1. beta-Si3N4 (space group P63/m), O on N's site, charge -2, spin 1/2, on the N site with 3 Si at a mean 1.74 Å, about C1 symmetry, nucleus: Si with 1 O at 1.68 Å and 3 N at 1.79 to 1.83 Å, 2.92 Å from the atom with the most spin: HSE06 (remark: this charge is never the stable one; the isotropic part lacks core polarization) ²⁹Si A-tensor principal component of least magnitude -289 MHz, middle principal silicon-29 HFC value by magnitude -291 MHz, largest-magnitude principal value of the ²⁹Si hyperfine tensor -344 MHz
2. one Sn atom on defect-free freestanding single-layer 1T-PtSe2, adsorption geometry, 48-atom sheet under periodic boundary conditions: HSE06+rVV10 on r2SCAN+rVV10 geometries HOMO energy relative to the vacuum level on the atom's side -4.95 eV, LUMO energy relative to the vacuum level on the atom's side -4.21 eV
3. reaction 1/2 [RhCl(CO)2]2(g) + 1/4 Si2H6(g) → Rh(s) + 1/2 SiCl2(g) + 2 CO(g) + 3/4 H2(g): CCSD(T) with measured sublimation enthalpies ΔH(298 K) of reaction 0.82 eV
4. surface reaction H2* + F* → HF* + H* on the N/Ti-terminated TiN(100) surface: r2SCAN+rVV10//rev-vdW-DF2 (remark: the same calculation in rev-vdW-DF2 missed its lab check; freeing the products takes more than this barrier; DFT didn't follow the whole path; a reactant or product has no intact minimum) E_a relative to separately adsorbed reactants 1.56 eV
5. AlF2I adsorbed on Al-terminated Al3Ta(110): detailed balance with unit sticking on rev-vdW-DF2 (remark: this method missed its lab check on binding energies) desorption rate constant at 200 °C, log10(k/s⁻¹) -8.5, desorption rate constant at 300 °C, log10(k/s⁻¹) -4.0, desorption rate constant at 400 °C, log10(k/s⁻¹) -0.8
6. amorphous Al2O3 surface with an OH density of 7.2 nm⁻², reaction O-H* + MoCp2H2 → O-MoH2(C5H5)* + CpH (MoCp2H2 = bis(cyclopentadienyl)dihydridomolybdenum) at a full inhibitor layer of bis(dimethylamino)dimethylsilane (bound by SiMe2(NMe2)2 + H* → SiC4H12N* + C2H7N; 1.8 per nm²), 1.11 nm² surface unit cell: r2SCAN+rVV10 (remark: one patch of a glass that a learned potential made; the slab has a lower form) atoms-in-molecules (AIM) charge of the reacting O atom at the transition state -1.37 e, atoms-in-molecules (AIM) charge of the reacting H atom at the transition state 0.40 e, atoms-in-molecules (AIM) charge of the reacting Mo atom at the transition state 1.53 e, atoms-in-molecules (AIM) charge of the reacting C atom at the transition state -0.18 e
7. bare W(110), reaction C6H13S* → C6H13* + S* at a full inhibitor layer of hexanethiol (bound by HexSH → C6H13S* + ½ H2; 6.1 per nm²), 1.48 nm² cell: r2SCAN+rVV10 (remark: the reference surface relaxed to a lower form) atoms-in-molecules (AIM) charge of the reacting W atom at the transition state 0.20 e, atoms-in-molecules (AIM) charge of the reacting C atom at the transition state -0.18 e, atoms-in-molecules (AIM) charge of the reacting S atom at the transition state -0.83 e
8. neutral Ca atom interacting with a second neutral Ca atom in vacuum, lowest-energy spin-unrestricted solution found: scalar-relativistic MP2 (remark: unlike r2SCAN's) N↑ − N↓ at 0.35 Å separation 0.00
9. bare TiN(100) substrate compared with an amorphous Si3N4 substrate exposing 4.3 NH2 and 4.3 NH sites per nm², initial uptake of tricarbonyl(trimethylenemethane)ruthenium with no inhibitor, P_prec = 10 Pa: transition-state theory on r2SCAN+rVV10 (no better than guessing on published processes) (remark: this method missed its lab check on sticking probabilities; first steps on ideal surfaces, not a film's selectivity; one patch of a glass that a learned potential made; the limits are for a further step that takes 1 s or no time; the slab has a lower form; this approach missed its lab check on selectivity) lower limit of the base-10 logarithm of the rate of uptake on TiN(100) relative to that on Si3N4 at 150 °C 9.4, lower limit of the base-10 logarithm of the rate of uptake on TiN(100) relative to that on Si3N4 at 250 °C 5.3, lower limit of the base-10 logarithm of the rate of uptake on TiN(100) relative to that on Si3N4 at 350 °C 2.3, upper bound on log10(r_TiN(100)/r_Si3N4) at 150 °C 13.4, upper bound on log10(r_TiN(100)/r_Si3N4) at 250 °C 13.8, upper bound on log10(r_TiN(100)/r_Si3N4) at 350 °C 12.1
10. SiO2(101) surface in the α-cristobalite phase with a silanol number of 4.9 OH/nm² (single silanols), etch step (*O)3TiF + H2O(g) → (*O)2TiF(OH)···*OH (H2O adding across the Ti-O back bond; Ti in place of the reacting Si atom), 1.63 nm² supercell: transition-state theory on RPBE//r2SCAN+rVV10 (remark: r2SCAN+rVV10 missed its lab check on barriers) common logarithm of the rate in s⁻¹ per empty site for crossing the barrier from the gas at 1 Torr and 25 °C -6.8, common logarithm of the rate in s⁻¹ per empty site for crossing the barrier from the gas at 1 Torr and 250 °C -3.0, common logarithm of the rate in s⁻¹ per empty site for crossing the barrier from the gas at 1 Torr and 600 °C -0.9
11. OH⁻ + Pb DEA channel of gaseous Pb(OH): B2GP-PLYP-D3(BJ)//ωB97X-D3(BJ) (remark: not checked against measurements; an atom's spin-orbit lowering may be too small) thermodynamic threshold energy at 0 K 1.13 eV
12. bixbyite In2O3 (space group Ia-3), P substituting for O, total magnetic moment 1 μB for q = +4 and 0 μB for q = +3: r2SCAN (remark: it has rearranged away from the named sites; one charge is never the lowest (negative U); this method missed its lab check) transition level ε(+3/+4) measured from the VBM 0.70 eV, transition level ε(+3/+4) measured down from the CBM 0.97 eV
13. the reaction Ta(CH3O)5(g) + 2 SiH2I2(g) → TaSi2(s) + 5 CO(g) + 15/2 H2(g) + 4 HI(g): CCSD(T) with measured sublimation enthalpies and rev-vdW-DF2's formation energy of the solid ΔH(298 K) of reaction 9.34 eV
14. Ba2MgIr4Ge4 (space group Cmcm), r2SCAN structure, axes b < a < c: PBEsol + Boltzmann transport with a constant mean free path (remark: not checked against measurements) transverse orbital magnetoresistance ratio averaged over three axes for field times mean free path of 100 T nm 3.6 %, transverse orbital magnetoresistance ratio averaged over three axes for field times mean free path of 1000 T nm 99 %, ordinary (orbital) longitudinal magnetoresistance averaged over three axes at a field–mean-free-path product of 100 T nm 2.1 %, ordinary (orbital) longitudinal magnetoresistance averaged over three axes at a field–mean-free-path product of 1000 T nm 34 %
15. gaseous CuCp(N2), name: (cyclopentadienyl)(dinitrogen)copper: ωB97M-V//ωB97X-D3(BJ) (remark: not checked against measurements; a structure keeps a stray imaginary mode) adiabatic ionisation potential (AIP) 7.52 eV
16. a free-standing (010) film of 6 cation layers cut from monoclinic (P21/c) HfO2, with 1 × (O replaced by NH) on each face per 26 Å² cell: LDA on r2SCAN+rVV10 geometries (remark: not checked against measurements; sensitive to the arrangement of H) abs. face-to-face vacuum-level offset 0.00 eV
17. amorphous 1:1:4 indium-gallium-zinc oxide, O atom (bonded to 2 Ga and 1 Zn; 3.05 Å from the defect) at interstitial H (charge +1; as a hydroxyl; nearest metals Zn at 2.3 Å, Ga at 2.4 Å, Ga at 2.7 Å, Zn at 2.8 Å and Zn at 3.2 Å): r2SCAN (remark: such values missed their lab check; a learned potential made the glass; includes a lasting rearrangement of the glass) nuclear quadrupole coupling constant C_Q of ¹⁷O 5.64 MHz, quadrupolar asymmetry parameter η_Q 0.32
18. diamond-cubic Ge (Fd-3m) with 3.12% of its atoms replaced by Tl (1.4×10²¹ cm⁻³), neutral dopants on a regular lattice, r2SCAN cell of the dopant-free crystal, SOC off, L valley used for the CBM: HSE06 on r2SCAN geometries (remark: not checked against measurements; the band edge that is followed isn't the host's outermost in this method) computed host E_g without dopants 0.733 eV
19. interstitial H in amorphous In-Ga-Zn oxide (In:Ga:Zn = 5:1:3), mean over 8 sites with 1 In + 1 Zn around the site: HSE06 (remark: a learned potential made the glass; not checked against measurements; in r2SCAN it would probably ionise first at some sites; a larger cell would probably lower r2SCAN's barrier at some sites) easiest single-hop barrier for hydrogen migration among the metal cations, charge state -1 0.65 eV
20. clean (110) surface of RuAl, surface Al atom (bonded to 6 Ru and 3 Al, and to O of the adsorbate; level with the adsorbate-free surface's top heavy atom) beside adsorbed atomic O, adsorbed at an areal density of 1.00/nm²: RPBE ΔSCF on r2SCAN+rVV10 geometries (remark: its lab check passed, but had no case like this; its calibration, in a metal, may not carry over) binding energy E_b of the aluminum 2p3/2 level with respect to the Fermi energy after calibration to one experimental line 72.08 eV
21. interstitial Re in amorphous TaN, largest interstitial voids as initial sites, relaxed, arithmetic mean over sites: RPBE on r2SCAN geometries (remark: not checked against measurements; a learned potential made the glass; the glass settled further at some sites) solution energy relative to bulk Re 1.49 eV
22. dopant–vacancy pair (La on the Hf site, O vacancy) at the head-to-tail 90° (011) domain wall in the Pca21 phase of HfO2, a twin that exchanges b and c, by the operation (a,c,b), charge +1, defect at (0.5, 0, 0.5) and (0.25, -0.25, 0.75) of the non-polar parent's cell, 3-fold O site, one defect per 74 Å² of wall: r2SCAN on r2SCAN+rVV10 geometries (remark: not checked against measurements; the periodic cell distorts the wall's potential step; uncorrected for its images' field, which can attract the wall) magnitude of the defect energy difference between the two domains 0.279 eV
23. normal As–As bond in the vicinity of the In0.5Ga0.5As(001)/Al2O3 interface (In0.5Ga0.5As with As termination), 1.2 Å into the In0.5Ga0.5As from interface 1, the upper As-terminated (001) face of In0.5Ga0.5As against Al2O3, total charge 0, reaction: among the atoms of As-As + H2O, a step that breaks As-Al and O-H and forms As-H: r2SCAN+rVV10 (remark: one path at one site in one model; a more direct path may be much lower; not checked against measurements) forward barrier height 0.44 eV, E_TS − E_FS 1.00 eV
24. reaction Ni(CH2CHCH2)(Cp)* → Ni(cyclo[CCHCHCHCH])(CH2CHCH2)* + H* on Al/Ni-terminated NiAl(110) precovered with 2.1 CH2CHCH2 per nm², 0.94 nm² surface supercell: harmonic transition-state theory on rev-vdW-DF2 (remark: this method missed its lab check on clean surfaces' barriers; may be too fast, as any rise to the separated fragments isn't counted) log₁₀ of the forward rate constant k_f (s⁻¹) at 200 °C 1.7, log₁₀ of the forward rate constant k_f (s⁻¹) at 300 °C 3.7, log₁₀ of the forward rate constant k_f (s⁻¹) at 400 °C 5.0, log10 of the unblocked reaction probability per gas-surface encounter at 300 °C (no blocking by the layer) -7.8